First-principles data

compound & system & method & remark & result \\
\hline
the aqueous cleavage of the Zr-N bond of ZrF3-NHZr(OH)3 (a cluster model of the oxidised surface of a nitride of Zr) by HF & 3 further explicit waters, etchant at 1 mol/L, a path on which the metal first binds the new group & ωB97M-V/C-PCM//B3LYP-D4 & this method missed its lab check; the change with temperature is unreliable; the metal has fewer neighbors than in many solids, so may react far more easily than its film; the metal may hold too few waters; ωB97M-V's barriers on metals are below measured ones; forms with a further bridge, which can be much lower, were left out & log10 of the Eyring rate constant per bond (s⁻¹) at 80 °C and 1 M etchant 2.6 \\
the aqueous cleavage of the Si-H bond of Si(SiH3)3-H (a cluster model of silicon) by NH3 & 3 further explicit waters, etchant at 1 mol/L, direct path with no adduct & ωB97M-V/C-PCM//B3LYP-D4 & this method missed its lab check; the change with temperature is unreliable & log10 of the Eyring rate constant per bond (s⁻¹) at 80 °C and 1 M etchant -14.1 \\
the aqueous cleavage of the Ge-O bond of Ge(OH)F2-OGe(OH)3 (a cluster model of GeO2) by HCl & 3 further explicit waters, etchant at 1 mol/L, its parts already together, associative path & r²SCAN-D4/SMD//B3LYP-D4 & this method missed its lab check; the change with temperature is unreliable & log10(k_Eyring/s⁻¹) per bond at 80 °C with 1 mol/L pre-associated etchant 8.9 \\
cleavage of the Si–Ge bond by aqueous HF2⁻ in the Si(GeH3)F2-GeH3 cluster model of SiGe & 3 further explicit waters, etchant at 1 mol/L, associative path & PBE0-D3(BJ)/SMD//B3LYP-D4 & this method missed its lab check; the change with temperature is unreliable; B3LYP-D4 and ωB97M-V disagree, so the saddle may be misplaced; ωB97M-V's barriers for Ge and SiGe are far above those from measured etch rates & log10 of the Eyring rate constant per bond (s⁻¹) at 80 °C and 1 M etchant 4.4 \\